{"compound": "SrO:Ba (rock salt, 8 Ba_Sr in 16 f.u.)", "system": "one quasi-random cell, stress-free, space group P1, pseudocubic axes a ≤ b ≤ c, single domain at 0 K and fixed strain", "method": "r²SCAN+rVV10 with PBEsol's Born charges and ε∞", "remark": "this method missed its lab check", "mean static dielectric constant ε0": 37.8, "static k-value in the a direction": 42.0, "zero-frequency dielectric constant for E ∥ b": 35.7, "static permittivity εc": 35.9}
{"compound": "P42/nmc tetragonal HfO₂ containing 6.25% magnesium and 12.5% niobium on the metal sites", "system": "stress-free, one quasi-random Hf26Nb4Mg2O64 cell", "method": "r²SCAN+rVV10", "remark": "this method missed its lab check; the tetragonal cell is distorted, and is tetragonal only on average; the cell is held, and may deform if free", "average clamped static dielectric constant": 44.7, "lowest principal low-frequency permittivity at constant strain, electronic plus ionic": 18.4, "middle principal static relative permittivity at fixed strain": 56.3, "greatest principal value of the static relative permittivity tensor at zero strain change": 59.5}
{"compound": "Ca-doped polar orthorhombic (Pca2_1) HfO₂ with Ca on 3.12% of cation sites, compensating vacancies on 1.56% and uncompensated vacancies on 1.56% of the O sites", "system": "stress-free, one quasi-random Hf31CaO62 cell", "method": "DFT (PBEsol)", "remark": "not checked against measurements", "average clamped static dielectric constant": 22.3, "mean electronic dielectric constant": 5.26, "εaa(0) at fixed strain, a being the long axis": 19.9, "b-axis static k value at fixed strain": 24.2, "static k value along the polar c axis at fixed strain": 23.0}
{"compound": "P42/nmc tetragonal Hf₀.₅Zr₀.₅O₂, Ba on 6.25% of cation sites, compensating O vacancies on 3.12% of O sites", "system": "clamped to the polar phase's (111) plane at 0% biaxial strain, in its own lowest orientation, one quasi-random Hf15Zr15Ba2O62 cell", "method": "DFT-LDA", "remark": "the same calculation in r2SCAN+rVV10 missed its lab check; the tetragonal cell is distorted, and is tetragonal only on average", "average clamped static dielectric constant": 28.1, "static permittivity normal to the film at fixed strain, with its fourfold axis at about 55° to the film's normal": 28.1, "lowest principal low-frequency permittivity at constant strain, electronic plus ionic": 24.8, "middle principal static relative permittivity at fixed strain": 28.0, "greatest principal value of the static relative permittivity tensor at zero strain change": 31.5}
{"compound": "P42/nmc tetragonal ZrO₂:(Sc,H), Sc on 3.12% of cation sites, H on 1.56% of anion sites", "system": "stress-free, one quasi-random Zr31ScO63H cell", "method": "r²SCAN+rVV10", "remark": "this method missed its lab check", "average clamped static dielectric constant": 47.2, "lowest principal low-frequency permittivity at constant strain, electronic plus ionic": 18.5, "middle principal static relative permittivity at fixed strain": 60.6, "greatest principal value of the static relative permittivity tensor at zero strain change": 62.4}
{"compound": "monoclinic P21/c HfO₂ co-doped with Sc (12.5%) and Mo (6.25%) on the cation sublattice", "system": "stress-free, one quasi-random Hf26Sc4Mo2O64 cell", "method": "DFT-LDA", "average clamped static dielectric constant": 19.1, "lowest principal low-frequency permittivity at constant strain, electronic plus ionic": 15.3, "middle principal static relative permittivity at fixed strain": 19.8, "greatest principal value of the static relative permittivity tensor at zero strain change": 22.1}
{"compound": "monoclinic (P21/c) Hf0.75Zr0.25O2 with Ca on 6.25% of the cation sites and compensating vacancies on 3.12% of the O sites", "system": "stress-free, one quasi-random Hf23Zr7Ca2O62 cell", "method": "DFT-LDA", "average clamped static dielectric constant": 17.4, "lowest principal low-frequency permittivity at constant strain, electronic plus ionic": 14.6, "middle principal static relative permittivity at fixed strain": 18.3, "greatest principal value of the static relative permittivity tensor at zero strain change": 19.4}